Computed values

We ran r2SCANh on Rb₄Hf₄Ge₃O₁₆ (P4̄) and found that its computed direct gap Eg^dir is 4.81 eV, its density is 4.42 g cm⁻³ and its energy relative to competing phases is 40 meV/atom.

When LiLaPt₂O₆ (Pmn2₁) is calculated with r²SCAN, the magnetization M is 0.0 μ_B/atom.

When Hg₂GaCl₅ (P2/c) is calculated with r2SCAN+rVV10, the formation energy per atom is -1.1 eV atom⁻¹.

We ran HSE on LaSmCu₂O₄ (R3̄m) and found that its formation energy per atom is -2.4 eV atom⁻¹.

We ran r2SCAN, Reuss's bound at 300 K on Ba₇Cl₂F₁₂ (P6̄) and found that its Reuss bulk modulus KR at 300 K (r2SCAN) is 52.4 GPa.

We ran r2SCAN+U on Gd₂CuTiO₆ (P2₁/c) and found that its largest atom-resolved magnetic moment is 6.86 μB, its magnetization is 0.00 T and its energy of the lowest non-ferromagnetic order relative to the ferromagnetic state is -4 meV per magnetic atom.

When Cs₂NaInAs₂ (Ibam) is calculated with r2SCAN+rVV10, the shear modulus G is 12 GPa and the modulus of elasticity in tension is 30 GPa.

When LaNdRhIrO₆ (P2₁) is calculated with r²SCAN, the lattice thermal conductivity κa at 300 K from r2SCAN BTE calculations is 5.58 W m-1 K-1, the κ_lat,b (300 K, BTE, r2SCAN) is 6.38 W m-1 K-1, the lattice thermal conductivity κL in the c direction at 300 K from the phonon BTE with the r2SCAN functional is 5.49 W m-1 K-1, the Λ50 at 300 K (phonon BTE, r2SCAN) is 45.1 nm, the average LTC at 300 K excluding isotope scattering, from r2SCAN Boltzmann transport calculations is 5.84 W m-1 K-1 and the four-phonon contribution to the total scattering rate of heat-carrying phonons at 300 K (BTE, r2SCAN) is 5.7 %.

We ran r²SCAN on YVO4 (I41/amd) (temperature: 300) and found that its lattice thermal conductivity κL in the c direction at 300 K from the phonon BTE with the r2SCAN functional is 11.47 W m-1 K-1. Experiment gives YVO4 (I41/amd) a thermal conductivity of 9.5 W/(m K) (single crystal, along c, undoped, approximate literature average).

When Ag2CdGeSe4 (I-4) is calculated with r²SCAN, the magnetization M is 0.0 μ_B/atom.

We ran r²SCAN on Hf₂CCl₂ (P3̄m1) and found that its ΔR between polarizations at 555 nm is 21 points.

When mercurous molybdate (P2/c) is calculated with r2SCAN+rVV10, the density is 8.24 g cm⁻³ and the cohesive energy of the solid is 4.09 eV atom⁻¹.